DFT results

* tetragonal Cs2TeCl4Br2 (space group I4/mmm, tetragonal), (100) surface plane, slab thickness = 15.1 Å: PBEsol calculated band gap 2.31 eV
* triclinic Mg4As7P (space group P1, triclinic): HSE06 (remark: doubtful) hole mass (harmonic mean over directions) 0.839 m_e
* tetragonal Co2LaBP (space group I4mm, tetragonal): WC density of states within about 0.4 eV of the Fermi level 0.634 states/eV per atom
* monoclinic Bi4S3O3 (space group Cc, monoclinic): r²SCAN mean electron mass 1.08 electron masses
* Zr5Sn3Si (space group P63/mcm): r2SCAN+D3(BJ) density of states within about 0.4 eV of the Fermi level 0.541 states/eV per atom
* trigonal TaHf2C2N (space group P3m1, trigonal), neutral N antisite on the C site (N_C) (next to 3 Hf and 3 Ta), vs. pure elements, 54 atoms/cell: HSE06 (remark: doubtful: it includes the strain energy of another functional's geometry) defect formation energy -0.96 eV
* tetragonal HfTe4 (space group P4/mcc, tetragonal): LDA (remark: doubtful: it includes the strain energy of another functional's geometry) energy of formation -0.49 eV per atom
* pyrite PdN2 (space group Pa-3): PBEsol+DMFT largest lasting moment of a d shell in the paramagnet 0.015 μB, largest instantaneous moment of a d shell 1.030 μB
* monoclinic ZnPtRu3 (space group C2/c, monoclinic): PBEsol volume 13.6 Å³ per atom
* monoclinic Cu2SiS3, Cr-for-Cu substitution (Cr_Cu) (site 1 of 2), doped with 25% chromium: TASK net spin moment of the cell 5 μB, largest spin moment on one atom 3.876 μB
* trigonal GaInSe2 (space group P3m1, trigonal): r2SCAN+D3(BJ) volume 26.9 Å³ per atom
* MgCd2Te3 (space group Cc), (010) surface, 20.6 Å film: HSE06 ionization potential 5.92 eV
* Heusler HfNi2Al (space group Fm-3m), neutral Al vacancy, 32-atom cell: r²SCAN mean outward shift of the defect site's first shell of neighbours 0.090 Å, largest shift of a host atom 0.090 Å
* monoclinic WAs2 (space group C2/m, monoclinic), Mn-for-W substitution (Mn_W), 1 out of 12: PBEsol density of states within about 0.4 eV of the Fermi level 0.408 states/eV per atom, spin polarisation near the Fermi level -2.99 %, net spin moment of the cell 1.19 μB, largest spin moment on one atom 1.576 μB
* orthorhombic Cu9Ag (space group Pmmm, orthorhombic): MACE-MPA-0 (machine-learned potential) (remark: without LO-TO splitting) top optical phonon 228 cm⁻¹
* BaCaCdAs2 (space group Cmc21), La substituting for Ba, 1 in 6: r2SCAN+SOC (remark: doubtful: it includes the strain energy of another functional's geometry) substitution energy 0.65 eV
* tetragonal AlGa6N7 (space group I-4m2, tetragonal): HSEsol calculated widest gap near the Fermi level 3.392 eV, calculated gap between filled and empty levels 3.392 eV
* orthorhombic Pb2Si3Ge5 (space group Imm2, orthorhombic): HSE06 density of states within about 0.4 eV of the Fermi level 0.065 states/eV per atom
* monoclinic Ag4Si2SeSTe4 (space group Cm, monoclinic): PBEsol (remark: doubtful: the gap is so narrow that the bands may be inverted) hole mass (harmonic mean over directions) 0.517 m_e
* HfGe (space group Fm-3m), (001) surface, 21.5 Å film: r2SCAN+SOC surface energy 1.03 J/m²
* Zr2Zn3 (space group Cmcm), (001) surface, 8.4 Å film: r²SCAN mean distance to the nearest neighbour 2.644 Å, distance between the film's outermost nuclei 6.563 Å, shortest distance between two atoms 2.403 Å
* rhombohedral ZnAu4Mg2Ba (space group R-3m, rhombohedral): PBEsol energy of formation -0.51 eV per atom
* Ag8Cu (space group P-1), (100) surface, 9.4 Å film: SevenNet-0 (machine-learned potential) surface energy 0.90 J/m²
* monoclinic Al3Ir2Ca2 (space group C2/m, monoclinic), neutral Ca antisite on the Al site (Ca_Al) (next to 2 Al and 4 Ir), vs. pure elements, 28 atoms/cell: PBEsol defect formation energy 2.13 eV
* orthorhombic CuGeO3 (space group Pmma, orthorhombic): r2SCAN+D3(BJ) (remark: not the ground state) largest spin moment on one atom 0.713 μB
* trigonal HgSnS2 (space group P-3m1, trigonal), (11-20) surface plane, slab thickness = 9.1 Å: r²SCAN ionization potential 5.35 eV
* rhombohedral InTl2ScBr6 (space group R3, rhombohedral), neutral Sc antisite on the Tl site (Sc_Tl) (site 2 of 2), vs. pure elements, 30 atoms/cell: r²SCAN (remark: doubtful: the run may have ended in a false, metastable or unconverged electronic or spin state) defect formation energy -0.06 eV
* hexagonal Zn2CuY3Mg3 (space group P-62m, hexagonal), (10-10) surface plane, slab thickness = 12.8 Å: HSE06 calculated band gap 0.00 eV
* hexagonal AlZr6As2 (space group P-62m, hexagonal): r²SCAN density of states within about 0.4 eV of the Fermi level 0.445 states/eV per atom, shear modulus (Hill average) 67.56 GPa, Young's modulus (Hill average) 171.5 GPa, elastic constant C11 219.7 GPa, elastic constant C12 89.53 GPa, elastic constant C13 82.33 GPa
* orthorhombic IrLaCa2 (space group Pnma, orthorhombic), (100) surface plane, slab thickness = 7.5 Å: HSEsol work function 2.63 eV
* hexagonal Al6ZrSc2 (space group P6/mmm, hexagonal): SG4 density of states within about 0.2 eV of the Fermi level 0.335 states/eV per atom
* BNbO4 (space group F-43m): SevenNet-l3i5 (machine-learned potential) longitudinal speed of sound in a polycrystal 8.150 km/s, transverse speed of sound in a polycrystal 3.359 km/s, elastic Debye temperature 425.9 K